the gas-phase dissociative electron attachment e⁻ + AlMeI2 → AlMeI⁻ + I was studied in r2SCAN-D4//ωB97X-D3(BJ) (remark: not checked against measurements), where its thermochemical reaction threshold ΔE(0 K) equals 1.89 eV.
Interstitial N in HfZrO4 (Pc) (polar orthorhombic phase, Hf and Zr in alternate (001) planes, charge 0, spin 1/2, about C1 symmetry, nucleus: Zr with 7 O at 2.02 to 2.25 Å and 1 N at 2.89 Å, 2.89 Å from the atom with the most spin) was studied in PBEsol on HSE06 geometries (remark: the isotropic part lacks core polarization), where its b(⁹¹Zr) (axial hf coupling, A∥ = a + 2b) equals -1.99 MHz.
Within HSE06 on r2SCAN geometries, an In atom (bonded to 5 O; 2.12 Å from the defect) at an O vacancy (charge 0; the missing O was bonded to 4 In; nearest metals In at 1.9 Å, In at 2.1 Å, In at 2.2 Å, In at 2.4 Å and Zn at 3.5 Å) in amorphous In-Zn oxide (In:Zn = 1:1) (remark: such values missed their lab check, which had only other elements; a learned potential made the glass; it may ionize in a larger cell) is found to have a ¹¹⁵In nuclear quadrupole coupling constant (C_Q) of -274 MHz.
Within DFT-r2SCAN, N migration by the interstitial mechanism in RuAl (Pm-3m) (remark: not checked against measurements) is found to have a 3D migration energy barrier Em without zero-point correction of 2.04 eV and a ZPE-corrected migration barrier for 3D diffusion of 2.00 eV.